First-principles data

[PBE] CaSc2Sn2 (No. 99), under an applied pressure of 8 GPa: calculated band gap = 0.00 eV
[r2SCAN] LaPd2Ga3 (No. 191), +2.4% (10-10) biaxial strain: calculated band gap = 0.00 eV
[HSE06@PBE] ordered ZnS0.75Te0.25 (No. 156): calculated band gap = 1.11 eV
[HSE06@PBE] tantalum pentoxide (No. 59), +2% (100) biaxial strain: calculated band gap = 4.35 eV; vs measured: unstrained Ta2O5 (phase not stated): band gap 3.9 eV
[r2SCAN] WS2 (Fd-3m), on the lattice of SnS2: calculated band gap = 0.00 eV; vs measured: unstrained WS2 (2H, P63/mmc): band gap 1.3 eV (bulk)
[r2SCAN] ZrSb2 (Fddd), -1.5% biaxial strain in the (100) plane: calculated band gap = 0.00 eV
[GW (G0W0 from PBE)] ordered In0.5Ga0.5Se (No. 186), -1.5% (0001) biaxial strain: calculated band gap = 1.56 eV
[PBE] Hf2SnO6 (No. 71): calculated band gap = 1.95 eV
[HSE06@PBE] ordered Ge0.5Si0.5O2 (No. 4), +1.5% (001) biaxial strain: calculated band gap = 5.86 eV
[SCAN] ordered Sr0.5Ca0.5TiO3 (No. 121), under an applied pressure of 2 GPa: calculated band gap = 2.72 eV
[PBEsol] ordered In0.5Ga0.5S, two-dimensional crystal: calculated band gap = 2.05 eV
[PBE] ordered Sc2Ga0.5Al0.5As3 (No. 156): calculated band gap = 0.88 eV
[HSE06] ordered Ga0.75Al0.25N (No. 12): calculated band gap = 2.64 eV; vs measured: Ga0.75Al0.25N (alloy): optical gap 4.2 eV (film, nanostructure, 10 K, approximate absorption edge, waveguide layer in GaN quantum dot heterostructure, photoluminescence excitation)
[r2SCAN] ordered Zr0.5Ti0.5VO4 (No. 21), ε_[100] = -0.5%, uniaxial: calculated band gap = 0.00 eV
[r2SCAN] WReO6 (No. 123), under an applied pressure of 12 GPa: calculated band gap = 0.00 eV
[LDA+U] ZnScAlO4 (No. 160): calculated band gap = 2.65 eV
[LDA] In2GaP3 (No. 119), cell parameters taken from In2GaAs3: calculated band gap = 0.18 eV
[PBE+D3(BJ)] In4Ga3P6As (Cm), +3.38% shear strain between [010] and [100]: calculated band gap = 0.64 eV
[r2SCAN] CsCl-type HgMn (No. 221), ε_[001] = +1%, uniaxial: calculated band gap = 0.00 eV; vs measured: unstrained HgMn (Pm-3m): band gap 0 eV (metallic, no gap)
[HSE06@PBE] MgI2O6 (No. 4), under +2.25% shear between [010] and [001]: calculated band gap = 4.80 eV
[LDA] SbVBr8 (No. 3): calculated band gap = 0.24 eV
[PBEsol] lanthanum yttrium oxide (No. 156), -0.5% (10-10) biaxial strain: calculated band gap = 3.99 eV
[PBEsol] ordered In0.5Ga0.5As0.75Sb0.25 (No. 160), ε_[0001] = +0.75%, uniaxial: calculated band gap = 0.00 eV
[HSE06] defect chalcopyrite cadmium gallium selenide (No. 82), (001) biaxial strain, ε∥ = +4.5%, ε⊥ = 0: calculated band gap = 2.07 eV; vs measured: unstrained CdGa2Se4 (defect chalcopyrite, I-4): band gap 2.43 eV (298 K)